Calculations on one Xe atom in amorphous-phase TiSi2O6 with PBE0-D3(BJ) on r²SCAN+rVV10 geometries (remark: not checked against measurements; a learned potential made the glass; in some cells counted from a lower form of the glass) yield an activation energy for diffusion, from the most stable site to the top of the easiest path through the glass (median of 5 cells) of 2.91 eV. Calculations on one CO2 molecule in amorphous GeS2 (at one cell's bottleneck, centred 1.87 Å from the nearest atom of the undisturbed glass, closest contact O to S 2.87 Å) with r²SCAN on r²SCAN+rVV10 geometries (remark: not checked against measurements; a learned potential made the glass; a structure isn't fully relaxed) yield an overall diffusion barrier along the optimal minimum-energy path (MEP) through the glass, referenced to the lowest-energy site of 0.76 eV.